Relaxed structures from a DFT study of these cases:
- F on N's site with added H near the interface of Si3N4 on the polar faces of GaN
- F on N's site near the interface of Si3N4 on the polar faces of GaN

They can include metastable forms and reference structures, such as a clean host or a free molecule. Learned potentials proposed many of the starting structures, and made any amorphous part.

A periodic cell (FGa75H22N145Si50, net moment 1 μB), relaxed in r2SCAN:
293
Lattice="11.4786 0 0 -0.4415 11.4701 0 -0.2932 -0.2245 23.9293" pbc="T T T"
H 7.234 10.264 0.029
N 10.157 1.218 0.429
N 0.024 6.623 0.532
N 9.177 4.394 0.671
N 6.138 4.953 0.732
N 1.681 0.421 0.825
N 6.993 1.942 0.78
N 3.833 2.703 0.824
N 0.748 3.553 0.822
N 3.023 5.756 0.803
N 2.166 8.85 0.829
N 10.535 9.625 0.773
N 4.297 11.076 0.782
N 8.296 7.349 0.926
N 5.258 8.063 0.882
N 7.411 10.382 1.016
Ga 8.735 2.486 1.238
Ga 0.395 1.666 1.344
Ga 4.732 6.216 1.315
Ga 1.775 7.019 1.341
Ga 10.131 7.83 1.339
Ga 9.229 10.964 1.304
Ga 6.526 0.259 1.444
Ga 3.364 0.893 1.442
Ga 5.689 3.148 1.385
Ga 2.567 4.07 1.436
Ga 10.942 4.866 1.406
Ga 7.841 5.549 1.442
Ga 0.835 10.176 1.378
Ga 3.913 9.327 1.489
Ga 6.991 8.598 1.566
N 0.351 1.73 3.321
N 8.791 2.5 3.258
N 5.651 3.226 3.346
N 10.962 4.829 3.328
N 4.791 6.218 3.263
N 1.692 7.083 3.335
N 10.099 7.844 3.306
N 9.216 10.929 3.287
N 6.531 0.179 3.402
N 3.469 0.932 3.392
N 2.554 3.978 3.377
N 7.869 5.544 3.367
N 3.923 9.332 3.435
N 0.817 10.116 3.357
N 6.972 8.59 3.494
Ga 3.005 5.774 3.94
Ga 5.2 7.967 3.913
Ga 1.676 0.448 3.982
Ga 10.088 1.236 3.978
Ga 7.016 1.982 3.953
Ga 3.894 2.725 4.007
Ga 0.79 3.499 3.983
Ga 9.208 4.262 3.974
Ga 6.101 4.991 3.978
Ga -0.054 6.596 4.002
Ga 8.351 7.322 4.008
Ga 2.117 8.852 4.01
Ga 10.528 9.645 3.968
Ga 7.459 10.425 4.008
Ga 4.343 11.157 4.057
H 5.019 7.301 5.436
N 10.112 1.267 5.944
N 7.02 1.987 5.925
N 0.795 3.517 5.942
N 9.214 4.295 5.928
N 6.137 4.979 5.93
N 2.97 5.776 5.915
N 10.533 9.656 5.935
N 1.682 0.472 5.96
N 3.894 2.787 5.961
N -0.054 6.592 5.953
N 8.343 7.354 5.957
N 2.142 8.886 5.968
N 7.533 10.5 5.956
N 4.317 11.278 5.998
F 5.436 8.93 6.347
Ga 6.57 0.227 6.612
Ga 3.416 1.049 6.63
Ga 0.38 1.754 6.63
Ga 8.768 2.512 6.585
Ga 5.68 3.213 6.59
Ga 2.541 4.018 6.6
Ga 10.977 4.799 6.59
Ga 7.88 5.554 6.569
Ga 4.736 6.119 6.558
Ga 1.719 7.09 6.599
Ga 10.14 7.878 6.607
Ga 0.788 10.175 6.631
Ga 9.277 10.981 6.619
Ga 7.305 8.771 6.693
Ga 3.705 9.64 6.731
N 8.763 2.513 8.54
N 5.667 3.256 8.541
N 10.997 4.807 8.543
N 7.885 5.583 8.502
N 4.799 6.33 8.476
N 1.724 7.111 8.536
N 6.552 0.208 8.572
N 3.443 0.998 8.587
N 0.397 1.75 8.605
N 2.581 4.044 8.559
N 10.121 7.919 8.555
N 7.047 8.654 8.569
N 3.868 9.403 8.6
N 0.821 10.17 8.601
N 9.231 10.936 8.58
Ga 9.212 4.312 9.134
Ga 6.136 5.039 9.149
Ga -0.046 6.611 9.148
Ga 5.247 8.12 9.112
Ga 10.097 1.253 9.213
Ga 6.999 2.001 9.198
Ga 3.899 2.779 9.231
Ga 3.019 5.826 9.194
Ga 8.364 7.352 9.158
Ga 7.466 10.443 9.232
Ga 4.324 11.194 9.22
Ga 1.709 0.467 9.305
Ga 0.837 3.534 9.254
Ga 2.114 8.874 9.264
Ga 10.551 9.698 9.305
N 9.202 4.353 11.057
N 6.144 5.006 11.097
N 3.018 5.82 11.137
N -0.05 6.647 11.065
N 8.358 7.385 11.06
N 5.254 8.064 11.054
N 4.282 11.117 11.141
N 10.07 1.258 11.151
N 6.998 1.978 11.164
N 3.903 2.776 11.183
N 0.835 3.544 11.249
N 2.149 8.845 11.204
N 7.441 10.414 11.183
N 1.729 0.445 11.291
N 10.564 9.758 11.335
Ga 6.487 0.175 11.736
Ga 8.78 2.578 11.709
Ga 10.964 4.881 11.662
Ga 7.875 5.632 11.727
Ga 4.806 6.271 11.704
Ga 10.106 7.913 11.748
Ga 7.005 8.601 11.708
Ga 5.675 3.239 11.782
Ga 1.682 7.059 11.828
Ga 3.941 9.295 11.757
Ga 3.498 0.989 11.886
Ga 0.356 1.729 11.868
Ga 2.609 4.071 11.928
Ga 9.141 11.016 11.9
Ga 0.934 10.12 12.036
H 0.207 1.542 13.405
H 3.82 1.158 13.473
N 6.104 -0.012 13.558
N 8.944 2.956 13.561
N 10.794 5.204 13.594
N 8.081 5.779 13.642
N 5.015 6.107 13.599
N 10.003 7.823 13.642
N 6.985 8.283 13.595
N 1.407 7.125 13.748
N 4.066 8.681 13.747
N 2.955 4.28 13.801
N 5.584 3.145 13.865
N 9.024 0.002 13.955
H -0.014 4.537 14.009
N 1.579 9.814 13.973
H 6.555 3.387 14.097
Si 9.151 4.577 14.091
H 4.27 9.618 14.13
Si 8.404 7.423 14.154
Si 5.5 7.611 14.199
Si -0.214 6.837 14.274
H 0.446 2.66 14.449
Si 4.562 4.652 14.355
Si 2.39 8.333 14.489
H 9.322 10.973 14.503
Si 5.574 1.324 14.568
Si 6.957 11.18 14.633
Si 8.826 1.719 14.723
N 0.553 3.397 15.151
N 7.242 1.378 15.284
Si 2.177 3.901 15.267
Si 0.895 10.591 15.261
N 1.516 0.8 15.505
N 10.67 10.635 15.683
N 3.368 2.728 15.843
N 9.206 4.327 15.757
N 4.647 0.441 15.906
N 10.095 1.833 15.916
N 5.696 7.641 15.909
N 8.471 7.858 15.86
N 6.586 10.166 15.931
N -0.384 6.785 16.021
N 4.711 4.825 16.087
Si 10.617 3.455 16.175
N 2.807 8.033 16.175
Si -0.107 0.797 16.284
Si 3.017 1.166 16.278
H 9.052 5.115 16.372
N 1.955 5.248 16.399
Si 7.039 8.582 16.445
Si 9.807 7.58 16.901
Si 4.378 7.917 16.906
N 1.29 10.022 16.904
Si 5.266 10.853 16.921
Si 4.54 3.33 16.977
H 6.419 2.044 17.056
Si 3.45 5.383 17.203
Si 0.503 5.744 17.156
Si -0.363 10.19 17.304
N 4.249 9.565 17.538
N 11.078 4.201 17.615
Si 2.512 9.157 17.607
N 5.693 2.345 17.715
H 6.81 6.037 17.831
N 2.587 1.341 17.924
N 10.305 8.907 17.945
N -0.146 0.308 18.006
N 9.397 6.427 18.088
N 4.067 6.685 18.103
N 6.854 0.106 18.173
N 3.497 3.989 18.195
N 7.086 8.755 18.157
H 2.042 0.6 18.337
H 8.744 2.127 18.638
N 0.605 6.736 18.592
Si 7.925 5.98 18.789
Si 2.668 2.719 18.931
Si 7.37 10.348 18.884
Si 10.06 3.874 19.047
Si 5.912 1.257 19.146
N 9.639 2.193 19.117
N 8.352 4.411 19.32
N 2.108 8.836 19.339
Si 10.358 0.674 19.417
Si 10.565 6.501 19.374
N 8.977 10.66 19.505
Si 10.108 9.284 19.648
Si 6.501 8.111 19.721
Si 4.277 6.261 19.825
N 4.975 -0.084 19.95
Si 1.606 7.254 19.944
N 1.294 3.014 19.957
N 3.808 2.283 20.115
N 10.923 4.964 20.074
N 5.429 4.885 20.16
N 7.496 6.844 20.245
N 2.566 5.845 20.271
N 9.895 7.759 20.32
N 4.894 7.907 20.276
N 6.637 9.739 20.32
N 6.398 2.456 20.359
Si 7.116 4.017 20.42
N 2.14 0.303 20.504
Si 1.121 4.639 20.607
N -0.03 9.874 20.604
Si 1.715 10.049 20.585
Si 4.894 3.35 20.743
Si 3.773 0.724 20.791
Si 4.778 9.72 20.804
Si 1.127 1.583 21.046
N 10.987 0.922 21.127
H -0.388 10.691 21.116
Si 8.689 7.356 21.47
H 0.165 8.22 21.521
N 0.704 7.354 21.559
N 3.134 9.859 21.679
Si 7.256 10.08 21.919
N 8.358 0.269 22.142
N 7.368 4.28 22.155
N 0.767 4.815 22.314
N 8.196 8.728 22.325
N 4.515 3.62 22.4
N 9.542 6.012 22.357
N 5.525 10.129 22.408
H 7.561 0.807 22.505
N 4.074 0.922 22.469
Si 9.801 1.242 22.491
N 1.672 2.288 22.528
N 10.116 3.018 22.507
H 5.5 6.101 22.55
Si -0.167 6.225 22.641
Si 8.968 4.38 22.824
Si 5.795 4.699 22.915
Si 3.424 2.392 23.033
Si 0.373 3.337 23.031
Si 4.045 10.811 22.957
H 1.939 8.634 23.736
H 10.176 9.386 23.681
H 7.943 7.297 23.845
H 5.02 7.939 23.795

A periodic cell (FGa75H22N145Si50, charge +2, net moment 1 μB), relaxed in r2SCAN:
293
Lattice="11.4786 0 0 -0.4415 11.4701 0 -0.2932 -0.2245 23.9293" pbc="T T T"
H 7.239 10.399 0.006
N 10.154 1.245 0.44
N 0.003 6.636 0.507
N 9.186 4.406 0.673
N 6.15 4.978 0.722
N 1.68 0.461 0.837
N 6.989 1.984 0.798
N 3.846 2.716 0.804
N 0.738 3.569 0.809
N 5.273 8.133 0.832
N 2.162 8.912 0.757
N 10.532 9.651 0.772
N 4.305 11.12 0.769
N 8.301 7.357 0.905
N 7.42 10.445 0.998
Ga 8.738 2.507 1.241
N 3.047 5.802 1.178
Ga 4.862 6.303 1.267
Ga 1.693 7.133 1.255
Ga 10.121 7.859 1.331
Ga 9.234 10.999 1.306
Ga 6.522 0.298 1.447
Ga 3.37 0.911 1.443
Ga 0.381 1.686 1.355
Ga 5.689 3.183 1.396
Ga 2.536 3.975 1.398
Ga 10.94 4.883 1.406
Ga 7.861 5.561 1.446
Ga 3.9 9.381 1.442
Ga 0.823 10.219 1.371
Ga 7.034 8.655 1.497
Ga 3.028 5.848 3.207
N 0.353 1.765 3.334
N 8.792 2.519 3.266
N 10.971 4.848 3.33
N 4.881 6.351 3.318
N 1.642 7.162 3.281
N 10.103 7.861 3.298
N 0.812 10.147 3.349
N 9.224 10.956 3.289
N 6.527 0.211 3.404
N 3.468 0.972 3.398
N 5.643 3.28 3.359
N 2.558 3.99 3.373
N 7.875 5.559 3.37
N 7.022 8.64 3.423
N 3.893 9.389 3.376
Ga 5.243 8.126 3.832
Ga 1.675 0.475 3.984
Ga 10.09 1.257 3.989
Ga 7.011 2.015 3.957
Ga 3.899 2.756 4.036
Ga 0.796 3.528 4.009
Ga 9.213 4.276 3.981
Ga 6.113 5.031 4.023
Ga -0.06 6.613 4.008
Ga 8.355 7.34 3.989
Ga 2.108 8.887 4.004
Ga 10.527 9.663 3.965
Ga 7.467 10.46 3.994
Ga 4.338 11.192 4.048
H 3.008 5.673 5.187
F 5.362 8.689 5.76
N 7.007 1.986 5.927
N 9.217 4.287 5.931
N 8.346 7.342 5.936
N 10.523 9.651 5.928
N 1.681 0.465 5.96
N 10.094 1.246 5.95
N 3.891 2.762 5.984
N 0.802 3.511 5.96
N 6.124 4.996 5.957
N -0.055 6.587 5.954
N 2.124 8.874 5.955
N 7.487 10.454 5.95
N 4.325 11.212 5.995
N 2.995 5.763 6.193
Ga 6.563 0.222 6.612
Ga 3.425 1.003 6.64
Ga 0.367 1.737 6.639
Ga 8.76 2.504 6.595
Ga 5.672 3.22 6.616
Ga 10.978 4.791 6.607
Ga 7.881 5.546 6.577
Ga 10.125 7.878 6.607
Ga 7.216 8.704 6.639
Ga 0.778 10.172 6.631
Ga 9.244 10.951 6.62
Ga 2.537 3.942 6.7
Ga 4.825 6.232 6.695
Ga 1.68 7.113 6.653
Ga 3.74 9.543 6.686
N 8.757 2.495 8.541
N 7.875 5.559 8.505
N 10.103 7.901 8.548
N 6.992 8.626 8.517
N 6.546 0.189 8.563
N 3.442 0.961 8.587
N 0.383 1.722 8.604
N 5.661 3.224 8.557
N 2.564 3.991 8.622
N 10.993 4.787 8.551
N 4.786 6.252 8.619
N 1.71 7.091 8.57
N 3.893 9.353 8.555
N 0.817 10.143 8.592
N 9.214 10.906 8.572
Ga 9.206 4.295 9.146
Ga 8.339 7.336 9.146
Ga 10.082 1.226 9.216
Ga 6.996 1.975 9.21
Ga 6.143 4.988 9.207
Ga 2.994 5.783 9.248
Ga -0.066 6.594 9.169
Ga 5.23 8.062 9.153
Ga 7.446 10.41 9.218
Ga 4.323 11.153 9.211
Ga 1.701 0.44 9.306
Ga 3.901 2.736 9.268
Ga 0.814 3.499 9.29
Ga 2.119 8.855 9.266
Ga 10.542 9.678 9.306
N 8.342 7.372 11.045
N 10.059 1.236 11.146
N 9.197 4.337 11.061
N 6.146 4.969 11.139
N -0.064 6.629 11.075
N 5.245 8.044 11.077
N 4.276 11.087 11.128
N 6.994 1.954 11.166
N 3.899 2.744 11.204
N 2.998 5.793 11.174
N 2.148 8.828 11.198
N 7.429 10.389 11.166
N 1.712 0.419 11.274
N 0.82 3.516 11.27
N 10.552 9.738 11.323
Ga 6.476 0.153 11.736
Ga 8.774 2.561 11.716
Ga 10.956 4.862 11.683
Ga 7.873 5.616 11.743
Ga 4.797 6.243 11.721
Ga 6.996 8.582 11.719
Ga 5.671 3.203 11.814
Ga 1.671 7.044 11.842
Ga 10.09 7.895 11.751
Ga 3.935 9.277 11.779
Ga 3.48 0.952 11.897
Ga 0.345 1.697 11.879
Ga 9.126 10.997 11.896
Ga 2.601 4.04 11.954
Ga 0.928 10.098 12.035
H 0.199 1.485 13.411
H 3.715 1.087 13.467
N 6.106 -0.007 13.561
N 8.948 2.945 13.562
N 10.793 5.194 13.604
N 8.085 5.771 13.649
N 5.017 6.094 13.61
N 10 7.817 13.64
N 6.986 8.275 13.6
N 2.958 4.268 13.814
N 1.403 7.118 13.753
N 4.064 8.674 13.751
N 9.034 -0.021 13.936
N 5.587 3.121 13.885
H -0.014 4.53 14.024
N 1.57 9.805 13.962
H 6.558 3.373 14.108
Si 9.15 4.566 14.102
H 4.268 9.609 14.141
Si 8.405 7.415 14.162
Si 5.5 7.6 14.206
Si -0.216 6.831 14.279
Si 4.562 4.641 14.37
H 0.452 2.647 14.463
Si 2.386 8.326 14.492
H 9.332 10.953 14.491
Si 5.618 1.32 14.603
Si 6.968 11.158 14.626
Si 8.845 1.704 14.722
N 0.555 3.39 15.158
N 7.271 1.356 15.294
Si 2.179 3.892 15.279
Si 0.898 10.59 15.256
N 1.526 0.796 15.506
N 10.673 10.633 15.679
N 9.205 4.315 15.766
N 4.664 0.446 15.912
N 10.103 1.825 15.918
N 3.375 2.727 15.857
N 5.699 7.634 15.914
N 8.474 7.851 15.863
N 6.593 10.157 15.93
N -0.382 6.781 16.024
N 4.719 4.822 16.097
Si 10.619 3.448 16.183
N 2.809 8.032 16.176
Si -0.096 0.793 16.285
Si 3.026 1.164 16.282
H 9.047 5.104 16.379
N 1.959 5.244 16.403
Si 7.043 8.573 16.447
Si 9.81 7.576 16.903
Si 4.38 7.916 16.907
N 1.294 10.019 16.897
Si 5.276 10.848 16.921
Si 4.546 3.33 16.988
H 6.435 2.053 17.068
Si 3.454 5.382 17.206
Si 0.507 5.742 17.157
Si -0.359 10.184 17.299
N 4.255 9.564 17.538
N 11.083 4.199 17.622
Si 2.517 9.16 17.604
N 5.705 2.348 17.724
H 6.812 6.03 17.833
N 2.595 1.336 17.929
N 10.31 8.903 17.947
N -0.139 0.302 18.007
N 9.401 6.424 18.091
N 4.067 6.687 18.106
N 6.867 0.103 18.172
N 3.503 3.992 18.206
N 7.092 8.751 18.158
H 2.038 0.599 18.335
H 8.766 2.125 18.616
N 0.611 6.734 18.595
Si 7.929 5.977 18.788
Si 2.666 2.72 18.927
Si 7.381 10.343 18.881
Si 5.93 1.252 19.143
N 9.645 2.191 19.126
Si 10.07 3.873 19.055
N 8.361 4.411 19.328
N 2.113 8.841 19.34
Si 10.363 0.67 19.413
Si 10.568 6.502 19.372
N 8.984 10.656 19.512
Si 10.117 9.284 19.647
Si 6.503 8.11 19.716
Si 4.281 6.267 19.822
N 4.982 -0.081 19.948
Si 1.612 7.259 19.936
N 1.29 3.016 19.958
N 3.794 2.296 20.128
N 10.932 4.969 20.086
N 5.438 4.892 20.171
N 7.497 6.844 20.245
N 2.571 5.85 20.28
N 9.902 7.759 20.323
N 4.897 7.911 20.28
N 6.642 9.739 20.319
N 6.394 2.455 20.366
Si 7.119 4.014 20.414
N 2.144 0.305 20.506
Si 1.135 4.646 20.6
N -0.025 9.873 20.612
Si 1.718 10.052 20.584
Si 4.893 3.357 20.735
Si 3.777 0.731 20.776
Si 4.784 9.72 20.798
Si 1.131 1.585 21.041
N 10.991 0.925 21.135
H -0.385 10.687 21.125
Si 8.687 7.361 21.458
H 0.173 8.232 21.521
N 0.708 7.363 21.564
N 3.139 9.863 21.685
Si 7.265 10.075 21.912
N 8.366 0.27 22.146
N 7.371 4.278 22.156
N 0.79 4.83 22.326
N 9.535 6.011 22.349
N 8.201 8.725 22.334
N 4.511 3.642 22.4
N 5.535 10.131 22.412
H 7.558 0.82 22.461
N 4.088 0.935 22.455
Si 9.803 1.25 22.476
N 1.673 2.294 22.529
N 10.118 3.027 22.506
H 5.5 6.118 22.555
Si -0.183 6.229 22.603
Si 8.969 4.386 22.817
Si 5.807 4.708 22.889
Si 4.058 10.829 22.939
Si 3.431 2.396 23.005
Si 0.367 3.343 23.009
H 5.04 8.032 23.745
H 1.926 8.735 23.664
H 10.163 9.41 23.679
H 7.969 7.282 23.82

A periodic cell (FGa75H22N145Si50, charge +1), relaxed in r2SCAN:
293
Lattice="11.4786 0 0 -0.4415 11.4701 0 -0.2932 -0.2245 23.9293" pbc="T T T"
H 7.255 10.195 0.054
N 10.151 1.211 0.441
N -0.004 6.623 0.51
N 9.184 4.385 0.667
N 6.165 4.934 0.697
N 1.683 0.431 0.835
N 6.999 1.933 0.782
N 3.849 2.683 0.799
N 0.73 3.54 0.803
N 5.273 8.102 0.837
N 2.186 8.89 0.81
N 10.54 9.627 0.787
N 4.302 11.067 0.789
N 8.275 7.361 0.944
N 7.411 10.361 1.039
N 3.028 5.769 1.13
Ga 8.737 2.48 1.245
Ga 4.86 6.266 1.232
Ga 1.696 7.107 1.269
Ga 10.104 7.842 1.348
Ga 9.221 10.956 1.32
Ga 6.533 0.247 1.447
Ga 0.381 1.654 1.356
Ga 5.701 3.142 1.383
Ga 2.533 3.947 1.383
Ga 10.94 4.863 1.406
Ga 7.86 5.548 1.44
Ga 0.835 10.191 1.395
Ga 3.376 0.875 1.45
Ga 3.937 9.322 1.543
Ga 6.967 8.592 1.65
Ga 3.067 5.801 3.181
N 4.913 6.249 3.189
N 0.355 1.741 3.332
N 8.797 2.5 3.264
N 5.657 3.223 3.338
N 2.558 3.95 3.35
N 10.98 4.833 3.327
N 1.668 7.127 3.297
N 10.102 7.846 3.314
N 9.217 10.93 3.3
N 6.535 0.177 3.408
N 3.477 0.934 3.399
N 7.898 5.54 3.361
N 0.821 10.123 3.369
N 3.943 9.306 3.473
N 6.944 8.579 3.557
Ga 1.683 0.457 3.991
Ga 10.091 1.236 3.988
Ga 7.016 1.978 3.959
Ga 3.907 2.729 4.019
Ga 0.802 3.509 4
Ga 9.221 4.263 3.977
Ga 6.127 4.985 3.975
Ga -0.048 6.602 4.009
Ga 8.343 7.328 4.019
Ga 2.135 8.864 4.028
Ga 10.531 9.649 3.977
Ga 7.453 10.412 4.025
Ga 4.347 11.141 4.064
Ga 5.172 7.884 4.22
H 2.723 5.731 5.151
N 10.113 1.278 5.95
N 7.011 1.999 5.928
N 9.224 4.302 5.928
N 6.134 4.998 5.913
N 10.53 9.667 5.942
N 1.679 0.487 5.968
N 3.89 2.796 5.966
N 0.809 3.531 5.953
N -0.05 6.603 5.958
N 8.366 7.358 5.966
N 2.115 8.906 5.984
N 7.54 10.511 5.969
N 4.306 11.284 6.004
N 2.944 5.788 6.138
F 5.456 9 6.343
Ga 4.818 6.398 6.359
Ga 6.564 0.234 6.613
Ga 3.42 1.055 6.634
Ga 0.378 1.768 6.637
Ga 8.761 2.521 6.585
Ga 5.673 3.256 6.589
Ga 10.983 4.808 6.6
Ga 7.872 5.559 6.559
Ga 10.141 7.889 6.616
Ga 0.777 10.197 6.641
Ga 9.275 10.993 6.626
Ga 2.551 3.986 6.676
Ga 1.677 7.147 6.671
Ga 7.308 8.767 6.688
Ga 3.702 9.632 6.729
N 4.801 6.36 8.409
N 8.763 2.521 8.537
N 5.664 3.268 8.537
N 10.997 4.816 8.549
N 7.886 5.59 8.491
N 6.551 0.219 8.572
N 3.442 1.006 8.589
N 0.394 1.762 8.608
N 2.58 4.04 8.603
N 1.711 7.133 8.581
N 10.123 7.929 8.561
N 7.05 8.662 8.565
N 3.864 9.412 8.599
N 0.816 10.184 8.608
N 9.232 10.944 8.583
Ga 9.204 4.322 9.133
Ga 6.112 5.071 9.109
Ga 5.243 8.116 9.102
Ga 10.093 1.262 9.215
Ga 6.995 2.016 9.192
Ga 3.907 2.78 9.247
Ga 3.049 5.846 9.17
Ga -0.054 6.617 9.171
Ga 8.36 7.358 9.155
Ga 7.462 10.449 9.228
Ga 4.323 11.198 9.217
Ga 1.708 0.478 9.309
Ga 0.832 3.543 9.276
Ga 2.115 8.896 9.281
Ga 10.548 9.709 9.312
N 5.252 8.072 11.047
N 10.069 1.263 11.148
N 9.2 4.358 11.054
N 6.14 5.016 11.073
N 3.021 5.828 11.124
N -0.056 6.65 11.078
N 8.357 7.391 11.056
N 4.281 11.123 11.136
N 6.997 1.985 11.156
N 3.904 2.777 11.19
N 2.148 8.855 11.213
N 7.439 10.42 11.177
N 1.724 0.451 11.288
N 0.829 3.548 11.26
N 10.56 9.764 11.336
Ga 6.485 0.183 11.73
Ga 8.776 2.583 11.706
Ga 10.957 4.884 11.672
Ga 7.868 5.635 11.718
Ga 4.806 6.277 11.697
Ga 7.002 8.604 11.704
Ga 5.677 3.25 11.775
Ga 1.685 7.062 11.824
Ga 10.101 7.917 11.755
Ga 3.944 9.301 11.76
Ga 3.495 0.991 11.891
Ga 0.353 1.732 11.875
Ga 2.612 4.08 11.924
Ga 9.134 11.023 11.898
Ga 0.933 10.125 12.042
H 0.199 1.517 13.406
H 3.786 1.141 13.47
N 6.105 -0.009 13.551
N 8.945 2.955 13.557
N 10.791 5.204 13.596
N 8.079 5.778 13.633
N 5.018 6.105 13.592
N 10.002 7.825 13.644
N 6.986 8.284 13.59
N 1.407 7.123 13.743
N 4.065 8.682 13.743
N 2.956 4.28 13.796
N 9.029 -0.007 13.94
N 5.588 3.142 13.86
H -0.018 4.535 14.013
N 1.571 9.813 13.968
H 6.558 3.387 14.093
Si 9.147 4.576 14.09
H 4.269 9.617 14.132
Si 8.402 7.42 14.151
Si 5.5 7.61 14.194
Si -0.213 6.836 14.273
H 0.446 2.651 14.448
Si 4.563 4.65 14.351
Si 2.389 8.331 14.483
H 9.326 10.966 14.493
Si 5.59 1.323 14.572
Si 6.961 11.17 14.623
Si 8.832 1.715 14.717
N 0.552 3.393 15.145
N 7.252 1.369 15.281
Si 2.177 3.897 15.26
Si 0.89 10.587 15.26
N 1.513 0.795 15.504
N 10.665 10.63 15.682
N 3.368 2.723 15.837
N 9.205 4.323 15.755
N 4.652 0.439 15.899
N 10.096 1.828 15.913
N 5.695 7.635 15.904
N 8.469 7.849 15.858
N 6.589 10.159 15.924
N -0.383 6.781 16.02
N 4.712 4.818 16.084
Si 10.617 3.451 16.17
N 2.805 8.029 16.169
Si -0.108 0.791 16.284
Si 3.018 1.161 16.27
H 9.049 5.108 16.373
N 1.955 5.242 16.395
Si 7.038 8.574 16.442
Si 9.806 7.573 16.898
Si 4.376 7.911 16.899
N 1.287 10.015 16.9
Si 5.268 10.845 16.912
Si 4.54 3.322 16.972
H 6.422 2.038 17.055
Si 3.45 5.374 17.198
Si 0.503 5.738 17.151
Si -0.366 10.181 17.302
N 4.249 9.559 17.531
N 11.08 4.193 17.613
Si 2.511 9.152 17.6
N 5.692 2.334 17.71
H 6.809 6.028 17.824
N 2.59 1.33 17.919
N 10.304 8.898 17.946
N -0.147 0.299 18.007
N 9.398 6.419 18.086
N 4.064 6.678 18.098
N 6.858 0.095 18.168
N 3.498 3.98 18.194
N 7.085 8.746 18.154
H 2.041 0.588 18.326
H 8.756 2.116 18.623
N 0.605 6.726 18.592
Si 7.925 5.97 18.781
Si 2.666 2.708 18.923
Si 7.371 10.336 18.883
Si 10.065 3.864 19.044
Si 5.915 1.24 19.136
N 9.64 2.183 19.123
N 8.355 4.4 19.309
N 2.109 8.827 19.336
Si 10.357 0.661 19.416
Si 10.563 6.492 19.371
N 8.976 10.649 19.51
Si 10.108 9.273 19.648
Si 6.5 8.1 19.715
Si 4.278 6.253 19.816
N 4.976 -0.101 19.944
Si 1.608 7.245 19.935
N 1.292 3.002 19.955
N 3.799 2.27 20.116
N 10.926 4.955 20.078
N 5.433 4.874 20.156
N 7.492 6.831 20.24
N 2.567 5.836 20.273
N 9.892 7.747 20.323
N 4.894 7.896 20.273
N 6.639 9.727 20.321
N 6.393 2.44 20.35
Si 7.119 3.997 20.401
N 2.14 0.288 20.5
Si 1.127 4.63 20.6
N -0.03 9.859 20.608
Si 1.714 10.034 20.583
Si 4.892 3.339 20.726
Si 3.774 0.707 20.78
Si 4.777 9.704 20.801
Si 1.128 1.568 21.038
N 10.986 0.908 21.132
H -0.388 10.675 21.12
Si 8.679 7.343 21.465
H 0.167 8.213 21.519
N 0.7 7.343 21.559
N 3.13 9.84 21.683
Si 7.252 10.062 21.923
N 7.376 4.254 22.137
N 8.358 0.25 22.157
N 0.779 4.81 22.322
N 9.532 5.993 22.347
N 8.188 8.707 22.335
N 4.512 3.611 22.388
N 5.524 10.107 22.412
H 7.565 0.784 22.533
N 4.082 0.9 22.46
Si 9.798 1.225 22.488
N 1.673 2.276 22.523
N 10.116 3.003 22.501
H 5.503 6.083 22.54
Si -0.187 6.212 22.613
Si 8.968 4.364 22.815
Si 5.814 4.676 22.88
Si 3.433 2.367 23.006
Si 0.362 3.32 23.008
Si 4.046 10.791 22.959
H 1.983 8.729 23.72
H 10.184 9.39 23.694
H 5.071 8.064 23.765
H 7.908 7.345 23.869
